Simulation summary

Q: What does r2SCAN give for a near-interfacial H_i defect in a heterostructure of a-Al<sub>2</sub>O<sub>3</sub> on bixbyite In<sub>2</sub>O<sub>3</sub>(001) (7.3 Å into the bixbyite In2O3 from interface 1, bonded to 1 O at charge +1, bonded to 2 In at charge -1) (remark: one site in one model; shallow levels aren't counted; its depth differs with its charge)?
A: The q (stable for all E<sub>F</sub> in the bixbyite In<sub>2</sub>O<sub>3</sub> gap) is 1 e.